{"compound": "CaMg2Sb2", "space_group": "I4/mmm", "method": "PET-OMat-S (machine-learned potential)", "stiffness matrix element C11 [GPa]": 70.01, "stiffness matrix element C12 [GPa]": 14.13, "stiffness matrix element C13 [GPa]": 16.79, "stiffness matrix element C33 [GPa]": 79.90, "stiffness matrix element C44 [GPa]": -15.04, "maximum phonon frequency at Γ (simulation cell) [cm^-1]": 261.9}
{"compound": "NbAl", "space_group": "P4/mmm", "method": "PET-OMat-S (machine-learned potential)", "stiffness matrix element C11 [GPa]": 300.9, "stiffness matrix element C12 [GPa]": 42.60, "stiffness matrix element C13 [GPa]": 106.1, "stiffness matrix element C33 [GPa]": 192.1, "stiffness matrix element C44 [GPa]": 88.79}
{"compound": "CuAgCd10", "space_group": "P4/mmm", "system": "superlattice, 1/1 stacking", "method": "PET-OMat-S (machine-learned potential)", "stiffness matrix element C11 [GPa]": 55.58, "stiffness matrix element C12 [GPa]": 50.25, "stiffness matrix element C13 [GPa]": 41.98, "stiffness matrix element C33 [GPa]": 56.01, "stiffness matrix element C44 [GPa]": -2.85}
{"compound": "MgAuB4", "space_group": "P6/mmm", "system": "superlattice, 1/1 stacking", "method": "DFT-PBEsol", "remark": "doubtful: the cell is unstable against strain in DFT", "stiffness matrix element C11 [GPa]": 294.0, "stiffness matrix element C12 [GPa]": 213.9, "stiffness matrix element C13 [GPa]": 92.78, "stiffness matrix element C33 [GPa]": 228.4, "stiffness matrix element C44 [GPa]": -91.86}